Computed values

C30H38O6 (P-1) / r2SCAN+rVV10 shifted to the HSE06 gap / calculated onset above band gap 0.18 eV / onset of direct absorption at 10 per μm 2.83 eV / direct absorption at 589 nm 0.00 per μm / efficiency of an ideal solar cell 0.5 μm thick by direct absorption 6.2 %
CuScW₂O₈ (P1̄, triclinic) / r2SCAN shifted to the HSE06 gap / calculated onset above band gap 0.20 eV / onset of direct absorption at 10 per μm 2.64 eV / direct absorption at 589 nm 0.00 per μm / efficiency of an ideal solar cell 0.5 μm thick by direct absorption 14.5 %
LiNiPt2O6 (C2/m) / r2SCAN+U shifted to the HSE06 gap / calculated onset above band gap 0.18 eV / onset of direct absorption at 10 per μm 2.23 eV / direct absorption at 589 nm 0.00 per μm / efficiency of an ideal solar cell 0.5 μm thick by direct absorption 16.0 %
K₂Fe(PO₄)₂ (P3̄, trigonal) / r2SCAN+U shifted to the HSE06 gap / calculated onset above band gap 0.00 eV / onset of direct absorption at 10 per μm 0.62 eV / direct absorption at 589 nm 0.44 per μm / efficiency of an ideal solar cell 0.5 μm thick by direct absorption 13.2 %
Li₂Ca₂BiSb (P6̄m2, hexagonal) / r2SCAN+rVV10 shifted to the HSE06 gap / calculated onset above band gap 0.80 eV / onset of direct absorption at 10 per μm 2.38 eV / direct absorption at 589 nm 4.1 per μm / efficiency of an ideal solar cell 0.5 μm thick by direct absorption 11.3 %
CeAgCl₅ (C2/c, monoclinic) / r2SCAN+rVV10 shifted to the HSE06 gap / calculated onset above band gap 0.11 eV / onset of direct absorption at 10 per μm 2.39 eV / direct absorption at 589 nm 0.00 per μm / efficiency of an ideal solar cell 0.5 μm thick by direct absorption 17.4 %
RbMnPaO₅ (Cc, monoclinic) / r2SCAN+U shifted to the HSE06 gap / calculated onset above band gap 0.12 eV / onset of direct absorption at 10 per μm 2.42 eV / direct absorption at 589 nm 0.00 per μm / efficiency of an ideal solar cell 0.5 μm thick by direct absorption 15.1 %
TaHSe₂ (R3m, rhombohedral) / r2SCAN+rVV10 shifted to the HSE06 gap / calculated onset above band gap 0.41 eV / onset of direct absorption at 10 per μm 3.09 eV / direct absorption at 589 nm 0.00 per μm / efficiency of an ideal solar cell 0.5 μm thick by direct absorption 7.1 %
TlCu₂MoCl₈ (P1̄, triclinic) / r2SCAN+U+rVV10 shifted to the HSE06 gap / calculated onset above band gap 0.05 eV / onset of direct absorption at 10 per μm 0.93 eV / direct absorption at 589 nm 4.6 per μm / efficiency of an ideal solar cell 0.5 μm thick by direct absorption 25.2 %
vanadium pentachloride (VCl₅) (P1̄, triclinic) / r2SCAN+rVV10 shifted to the HSE06 gap / calculated onset above band gap 0.12 eV / onset of direct absorption at 10 per μm 2.25 eV / direct absorption at 589 nm 0.00 per μm / efficiency of an ideal solar cell 0.5 μm thick by direct absorption 18.8 %
NaAuI₆ (P1̄, triclinic) / r2SCAN+rVV10 shifted to the HSE06 gap / calculated onset above band gap 0.05 eV / onset of direct absorption at 10 per μm 1.68 eV / direct absorption at 589 nm 36 per μm / efficiency of an ideal solar cell 0.5 μm thick by direct absorption 28.9 %
CsRbSnTe₃ (P1̄, triclinic) / r2SCAN+rVV10 shifted to the HSE06 gap / calculated onset above band gap 0.18 eV / onset of direct absorption at 10 per μm 2.33 eV / direct absorption at 589 nm 6.6 per μm / efficiency of an ideal solar cell 0.5 μm thick by direct absorption 21.3 %